| formula | symmetry | system | theory | remark | result | lab value |
|---|---|---|---|---|---|---|
| Mg$_{30}$SiTe$_{32}$ | Cm | - | r2SCAN+rVV10 | - | bulk modulus 36 GPa | - |
| Li3VO4 | P-43m | (100) surface | r2SCAN+rVV10 | - | surface energy 1.15 J/m² | - |
| NiMnO$_3$ | R3c | - | hybrid DFT (HSE06) | - | largest atomic moment 2.59 μB; magnetisation 0.25 T; lead of parallel spins over the best other order -42 meV per magnetic atom | NiMnO3 (R-3): ordered moment 2.2 μB (for Mn, neutron diffraction); NiMnO3 (ilmenite, R-3): saturation magnetisation 0.126 T (298 K) |
| CsTaN$_2$ | I$\bar{4}$2d | (1 0 1) facet | DFT (r2SCAN) | may be polar | surface energy 1.37 J/m² | - |